{"formula": "orthorhombic TaNb2WO8", "sg": "Cmm2, no. 35", "xc": "GGA-PBE", "D(E) averaged from about 0.4 eV below to about 0.4 eV above EF [states/eV per atom]": 0.411}
{"formula": "trigonal W3Mo5N8", "sg": "P-3m1, no. 164", "case": "-3% axial strain in the [1-100] direction", "xc": "r2SCAN meta-GGA", "computed Eg [eV]": 0.00}
{"formula": "trigonal YScGaN3", "sg": "P3m1, no. 156", "xc": "HSE06 hybrid DFT", "computed Eg [eV]": 1.90}
{"formula": "tetragonal NbGe2", "sg": "I4/mmm, no. 139", "xc": "GGA-PBE", "formation energy from the elements [eV atom⁻¹]": -0.29, "measured": "NbGe2 (P6222): formation enthalpy -20.8 kcal/mol (298 K)"}
{"formula": "gamma-Sn3N4", "xc": "revTPSS", "volume [Å^3/atom]": 13.4}
{"formula": "monoclinic AgCuCr2O4", "sg": "C2/m, no. 12", "xc": "GGA-PBEsol", "computed Eg [eV]": 0.63}
{"formula": "monoclinic SnGeSi5C5", "sg": "Cm, no. 8", "xc": "r2SCAN meta-GGA", "min. Si–1NN distance [Å]": 1.744, "longest Si–neighbour distance in the first coordination sphere [Å]": 1.945}
{"formula": "orthorhombic VNCl", "sg": "Cmmm, no. 65", "case": "P = 6 GPa", "xc": "optB86b-vdW", "computed Eg [eV]": 0.00}